compound & symmetry & system & theory & κ$_{L}$ along a in a single 100 nm grain [W/m·K] & intragrain lattice thermal conductivity along b for a grain size of 100 nm [W/m·K] & intragranular κ$_{lat}$ along the c axis (grain size 100 nm) [W/m·K] \\
\hline
NaSr$_{2}$IO$_{6}$ & P2$_{1}$/c & at 300 K & r2SCAN & 1.6 & 1.3 & 1.8 \\
rhombohedral dysprosium oxyfluoride & - & at 300 K & r2SCAN & 5.4 & 5.4 & 3.5 \\
gallium telluride & R-3m & at 600 K & r2SCAN+rVV10 & 4.0 & 4.0 & 0.43 \\
YBiSe$_{3}$ & R3m & at 300 K & r2SCAN+rVV10 & 2.7 & 2.7 & 0.45 \\